monoclinic hafnium oxide, As incorporated on the Hf sublattice ($\mathrm{As_{Hf}}$), net spin moment: 0 μB for charge +1, 1 μB for charge 0 / HISS (remark: one charge is never the lowest (negative U); the host also self-traps holes; such barriers missed their lab check, and real ones can be far lower) / classical hole-capture energy barrier from the crossing of the configuration-coordinate curves, initial charge 0: 0.33 eV / Marcus hole-capture barrier, q = 0: 0.10 eV